Compound, Space group, Method, Remark, Result
TaNiGa, F-43m, PET-OMat-S (machine-learned potential), -, shear modulus (VRH average) 84.59 GPa; E_VRH 216.1 GPa; elastic stiffness coefficient c11 272.1 GPa; elastic stiffness coefficient c12 106.2 GPa; elastic stiffness coefficient c44 85.69 GPa; VRH Poisson's ratio 0.277
ordered Hg0.25Cd0.75S0.5Te0.5, P3m1, SevenNet-l3i5 (machine-learned potential), -, shear modulus (VRH average) 12.21 GPa; E_VRH 33.26 GPa; elastic stiffness coefficient c11 55.79 GPa; elastic stiffness coefficient c12 34.47 GPa; elastic stiffness coefficient c13 28.14 GPa; elastic stiffness coefficient c33 68.26 GPa
AlAgHg2S4, I-42m, r2SCAN meta-GGA, -, shear modulus (VRH average) 16.93 GPa; E_VRH 46.65 GPa; elastic stiffness coefficient c11 79.62 GPa; elastic stiffness coefficient c12 57.22 GPa; elastic stiffness coefficient c13 56.63 GPa
ScLaCN2O2, P3m1, SevenNet-l3i5 (machine-learned potential), -, shear modulus (VRH average) 17.33 GPa; E_VRH 49.51 GPa; elastic stiffness coefficient c11 127.8 GPa; elastic stiffness coefficient c12 104.2 GPa; elastic stiffness coefficient c13 94.51 GPa; elastic stiffness coefficient c33 215.6 GPa
Ca2SnSe2S, Imm2, MACE-MPA-0 (machine-learned potential), -, "shear modulus (VRH average) 27.01 GPa; E_VRH 68.49 GPa; VRH Poisson's ratio 0.268; speed of sound (longitudinal, polycrystalline) 4.569 km s⁻¹; S-wave velocity of the polycrystalline material 2.573 km s⁻¹; θD from elastic constants 286.3 K"
CdK2Cs2P2, R-3m, PET-MAD-S 1.6 (machine-learned potential), -, shear modulus (VRH average) 7.31 GPa; E_VRH 19.12 GPa; elastic stiffness coefficient c11 28.47 GPa; elastic stiffness coefficient c12 10.39 GPa; elastic stiffness coefficient c13 5.46 GPa; elastic stiffness coefficient c33 51.84 GPa
Mg3SnSeTe3, Pmm2, SevenNet-l3i5 (machine-learned potential), doubtful: the cell is unstable against strain in DFT, "shear modulus (VRH average) 4.96 GPa; E_VRH 14.11 GPa; VRH Poisson's ratio 0.424; speed of sound (longitudinal, polycrystalline) 3.134 km s⁻¹; S-wave velocity of the polycrystalline material 1.141 km s⁻¹; θD from elastic constants 117.3 K"
BaGe2Te3, P-3m1, PET-OMAD-S (machine-learned potential), -, shear modulus (VRH average) 23.94 GPa; E_VRH 60.06 GPa; elastic stiffness coefficient c11 68.05 GPa; elastic stiffness coefficient c12 14.89 GPa; elastic stiffness coefficient c13 35.09 GPa; elastic stiffness coefficient c33 64.78 GPa
NiYP2, I-4m2, SevenNet-0 (machine-learned potential), -, shear modulus (VRH average) 41.75 GPa; E_VRH 111.5 GPa; elastic stiffness coefficient c11 175.8 GPa; elastic stiffness coefficient c12 81.19 GPa; elastic stiffness coefficient c13 90.62 GPa; elastic stiffness coefficient c33 139.6 GPa
Al3CoRh2, P4/mmm, PET-OMat-S (machine-learned potential), -, shear modulus (VRH average) 98.83 GPa; E_VRH 251.3 GPa; elastic stiffness coefficient c11 284.9 GPa; elastic stiffness coefficient c12 134.1 GPa; elastic stiffness coefficient c13 127.7 GPa; elastic stiffness coefficient c33 298.9 GPa
ZrSrF6, P312, PET-MAD-S 1.6 (machine-learned potential), -, shear modulus (VRH average) 13.51 GPa; E_VRH 34.04 GPa; elastic stiffness coefficient c11 28.71 GPa; elastic stiffness coefficient c12 14.90 GPa; elastic stiffness coefficient c13 22.50 GPa; elastic stiffness coefficient c33 51.83 GPa
AlMoTi, P63/mmc, PET-MAD-S 1.6 (machine-learned potential), -, shear modulus (VRH average) 73.42 GPa; E_VRH 190.0 GPa; elastic stiffness coefficient c11 284.5 GPa; elastic stiffness coefficient c12 131.3 GPa; elastic stiffness coefficient c13 40.44 GPa; elastic stiffness coefficient c33 389.4 GPa